DFT results

With DD-RSH-CAM with spin-orbit coupling, we obtain for Li₄Al₃Sb₂Te₂I₃ in I-4m2 a calculated band gap of 2.43 eV. Calculations on Li2MnSnO4 in P4122 with r2SCAN+U yield a net spin moment of 0.00 μB per atom. Calculations on Sc₂ZrGe₃ in Pnma with r2SCAN yield a bulk modulus B of 109 GPa. With r2SCAN, we obtain for the (021) Zr₃FeSb₃ surface in Cmc2₁ a specific surface energy of 1.22 J/m^2.